[r2SCAN] Ba4AuIn3 (space group P4/mmm): In-site μ_spin magnitude (incl. SOC) = 0.27 μ_B
[r2SCAN] Co2Ni5Ir2 (space group P-1): product of resistivity and electron mean free path along the least favourable axis = 11.2 ×10⁻¹⁶ Ω m², degree of spin polarization of the current = 29 %
[GW (G0W0 from r²SCAN)] Ba2MnTaO6 (space group I4/mmm): theoretical smallest direct band-gap energy Eg,dir = 2.50 eV, theoretical Eg (with SOC) = 2.23 eV, Z_VBM = 0.75, CBM quasiparticle weight Z = 0.70
[r2SCAN] MgPdGa5 (space group P4/mmm): wavelength of the dip in reflectivity = 520 nm, dip reflectivity R_dip = 70 %